We ran r2SCAN+rVV10 on one H2O molecule in low-density amorphous form of SiO₂ (at one cell's lowest site, centred 2.99 Å from the nearest atom of the undisturbed glass, closest contact H to O 2.39 Å, at rest) (remark: the glass is a bond-switching model) and found that its Bader charge of the molecule is -0.01 e, its longest bond length in the molecule is 0.969 Å, its largest displacement of an atom of the glass is 0.11 Å and its strain energy of the glass is 0.04 eV.
When one H2 molecule in Si₂₇C₁₈O₄₅H₅₄ supercell representing low-k OSG (SiCOH) with 2 terminal methyls per 3 Si (at one cell's lowest site, centred 2.87 Å from the nearest atom of the undisturbed glass, closest contact H to H 2.73 Å, at rest) is calculated with r2SCAN+rVV10 (remark: the glass is a bond-switching model), the Bader charge of the molecule is 0.00 e, the bond length in the molecule is 0.746 Å, the largest displacement of an atom of the glass is 0.20 Å and the strain energy of the glass is 0.00 eV.